{"formula": "LaCu2GaSn", "sg": "P4/nmm, no. 129", "case": "(100)-oriented surface, 6.6 Å thick", "xc": "r2SCAN+SOC", "remark": "doubtful: the cells may differ in a second way, such as a distortion that only some of them made, so their differences needn't come from the stated change", "surface energy [J/m^2]": 1.28}
{"formula": "NaBiHf2O6", "sg": "R3, no. 146", "case": "neutral antisite sodium on the hafnium sublattice (Na_Hf) (site 2 of 2), 40-atom simulation cell, with respect to the elemental phases", "xc": "hybrid DFT (HSE06)", "remark": "doubtful: two programs disagree under PBEsol", "ΔEf [eV]": 10.89}
{"formula": "AuAsO4", "sg": "I-4, no. 82", "case": "(100)-oriented surface, 12.1 Å thick", "xc": "DFT (PBEsol)", "electron affinity [eV]": 6.11}
{"formula": "BaMg3Ga2", "sg": "C2/m", "case": "(110) surface, 8.8 Å film", "xc": "MACE-MPA-0 (machine-learned potential)", "surface energy [J/m^2]": 0.71}
{"formula": "Pd3Au8", "sg": "C2/m, no. 12", "xc": "DFT (r2SCAN)", "lattice constant a [Å]": 9.025, "unit-cell parameter b [Å]": 4.085, "lattice parameter c [Å]": 10.37}
{"formula": "Mg4Ag6InHg", "sg": "P2/m, no. 10", "xc": "PET-MAD-S 1.6 (machine-learned potential)", "E_form [eV atom⁻¹]": -0.16}
{"formula": "Zr2CuAl5", "sg": "Pbam, no. 55", "case": "substitutional tantalum impurity at the zirconium site (Ta_Zr), 1-in-8 replacement", "xc": "DFT (LDA)", "remark": "doubtful: it includes the strain energy of another functional's geometry", "substitutional energy [eV]": 1.09}
{"formula": "FeIr5In4", "sg": "P4/mmm, no. 123", "case": "(110)-oriented surface, 8.5 Å thick", "xc": "hybrid DFT (HSE06)", "computed band gap Eg [eV]": 0.00}
{"formula": "NiAgIn2", "sg": "Imm2, no. 44", "case": "(010)-oriented surface, 10.8 Å thick", "xc": "DFT (r2SCAN)", "remark": "doubtful: the cell's symmetry or starting geometry may have kept it from a lower structure", "density of states N(E) averaged over approximately EF ± 0.2 eV [states/eV per atom]": 0.434}
{"formula": "In2GaP2Sb", "sg": "I-4m2", "case": "(100) surface, 8.4 Å film", "xc": "HISS", "electron affinity [eV]": 3.77}
{"formula": "Au", "sg": "Fm-3m", "case": "In substituting for Au, 1 in 27", "xc": "DFT (LDA)", "remark": "doubtful", "density of states N(E) averaged over approximately EF ± 0.4 eV [states/eV per atom]": 0.334}
{"formula": "LaPtGe2", "sg": "P21/m, no. 11", "case": "substitutional aluminum impurity at the germanium site (Al_Ge) (3-fold site), 1-in-16 replacement", "xc": "DFT (PBEsol)", "substitutional energy [eV]": 0.28}